Computed values

compound  case  method  remark  binding energy offset of the nickel 2p3/2 photoemission peak from the substrate's own peak [eV]
NiSi(010) (clean surface, Pnma indexing, b = shortest axis)  surface Ni atom (bonded to 5 Si, and to Ga of the adsorbate; 0.1 Å below the adsorbate-free surface's top heavy atom) beside intact adsorbed GaMe3, coverage 0.89 per nm²  PBEsol ΔSCF on r2SCAN+rVV10 geometries  its lab check passed, but had no case like this; the thin slab distorts; the surface is metastable, as it has a lower form; at best metastable, as a reacted form is lower  -0.57